First-principles data

When Sc2AlN3 [Immm] (+3% biaxial strain in the (001) plane, other dimensions held) is calculated with DFT-PBEsol, the lowest optical phonon at the zone centre (negative if imaginary) is -144.8 cm⁻¹.